Computed values

hybrid DFT (HSE06) run on Ga₂Al₅P₄Sb₃ (R3m), +3% biaxial strain in the (11-20) plane finished: calculated direct band gap = 0.212 eV, E_strain = 20.13 meV per atom, direction-averaged in-plane stress σip (positive for tension) = 4.347 GPa
DFT-PBEsol run on CsPdO₆Cl (P312) finished: E_f = -0.28 eV/atom
hybrid DFT (HSE06) run on SrTiPt2Ga (I-4m2), -1% biaxial strain in the (001) plane (remark: without LO-TO splitting) finished: ω_max(Γ) = 240 1/cm
DFT (r2SCAN) run on Ag₃In (Pmm2) (remark: doubtful: the cells may differ in a second way, such as a distortion that only some of them made, so their differences needn't come from the stated change) finished: mean Fermi speed = 10.59 10⁵ m/s, direction-averaged Drude plasma frequency = 7.963 eV, direction-averaged resistivity scaling figure of merit (ρ0λ) = 10.43 10⁻¹⁶ Ω m²